[r²SCAN] Tl₂HfF₆ [#164]: 6s orbital population per Tl atom (occupied states) = 1.9, centre of gravity of the occupied Tl 6s states with respect to the top of the valence band = -1.29 eV, 6p orbital population per Tl atom (occupied states) = 0.4, centre of gravity of the occupied Tl 6p states with respect to the top of the valence band = -2.92 eV, 5d orbital population per Hf atom (occupied states) = 1.5, centre of gravity of the occupied Hf 5d states with respect to the top of the valence band = -3.48 eV
[r2SCAN shifted to the HSE06 gap] PmTm₃S₆ [#11]: refractive index n at 7° from [100] (λ = 589 nm) = 2.64, nb(589 nm) = 2.68, refractive index at 589 nm approximately along c* = 2.68
[r²SCAN] In₂PuO₆ [#136]: magnetic polarization J = 0.19 T
[r²SCAN] Pd₂Pt₆Cu [#187]: unscreened Drude plasma energy = 7.01 eV, smallest eigenvalue of the unscreened plasma frequency tensor = 3.99 eV, −Re(ε)/Im(ε) at a wavelength of 633 nm = 0.97, total solar absorptance of an opaque surface = 22 %, daylight transmittance of a 10 nm film = 21 %, hyperbolic bandwidth = 0.00 eV
[r²SCAN] Fe₈Co₂Ga [#12]: compression modulus = 175 GPa
[r²SCAN] Sr2Ca2Zn3Si5 [P-6m2]: elastic stiffness constant C11 = 131 GPa, elastic stiffness constant C12 = 43.3 GPa, elastic stiffness constant C13 = 23.9 GPa, elastic stiffness constant C33 = 88.7 GPa, elastic stiffness constant C44 = 40.1 GPa
[r2SCAN+rVV10] TiAs2Te6 [C2/m]: mean atoms-in-molecules (AIM) charge on Ti = 1.48 e, mean atoms-in-molecules (AIM) charge on As = 0.16 e, mean atoms-in-molecules (AIM) charge on Te = -0.30 e
[r2SCAN+rVV10] CdInI₃ [#12]: 4d orbital population per Cd atom (occupied states) = 10, centre of gravity of the occupied Cd 4d states with respect to the top of the valence band = -8.36 eV, 5s orbital population per In atom (occupied states) = 2.0, centre of gravity of the occupied In 5s states with respect to the top of the valence band = -2.65 eV, 5p orbital population per In atom (occupied states) = 1.0, 5p orbital population per I atom (occupied states) = 5.4